HSE06 on r2SCAN geometries gives a Zn atom (bonded to 4 O; 3.71 Å from the defect) at an O vacancy (charge 0; the missing O was bonded to 1 In and 2 Ga; nearest metals Ga at 1.7 Å, In at 2.0 Å, Ga at 2.1 Å, Ga at 3.0 Å and Zn at 3.3 Å) in amorphous InGaZnO4 (cooled at 270 K/ps) (remark: such values missed their lab check; a learned potential made the glass) an electric quadrupole interaction constant C_Q(⁶⁷Zn) of -18.7 MHz.